Simulation summary

* (100) γ-TeO<sub>2</sub> surface, 8.6 Å film: SG4 (remark: doubtful: it includes the strain energy of another functional's geometry) surface energy 0.4 J/m²
* SbAlTe3 [P-1], (001) surface, 21.5 Å film: revTPSS (remark: doubtful: it includes the strain energy of another functional's geometry) surface energy 0.1 J/m²
* (001) CrPdAs surface [#62], 7.5 Å film: DFT (PBEsol) surface energy 1.4 J/m²
* (100) La<sub>3</sub>AuAg<sub>3</sub> surface [#44], 7.4 Å film: optPBE-vdW (remark: doubtful: it includes the strain energy of another functional's geometry) surface energy 0.9 J/m²